Computed values

adsorbed TaNBr on ε-TaN(10-11) (N termination) was studied in rev-vdW-DF2, where its d_min(Ta–N), adsorbate Ta to surface N equals 1.97 angstrom, its shortest Ta_ads–Ta_surf distance equals 2.86 angstrom, its d_min(N–Ta), adsorbate N to surface Ta equals 2.12 angstrom, its Ta–Br bond distance in the adsorbate equals 2.47 angstrom and its Ta–N bond distance in the adsorbate equals 1.89 angstrom.